Calculated properties

compound  case  method  remark  surface-normal component of the infrared intensity per cell [km/mol]
bare silicon (001) surface with a 2×1 reconstruction  band of the Sn-H stretch of SnH3 bonded to Si (the higher in wavenumber of 2 such; one mode per cell) at the reacting site after the step SnH4(g) → SnH3* + H* (at the two atoms of one dimer (bare Si and bare Si)), 2.4 nm² cell  r2SCAN+rVV10  not checked against measurements; this method's intensities are noisy on Si and Ge, and weak ones by twofold or more; the product may have lower forms  58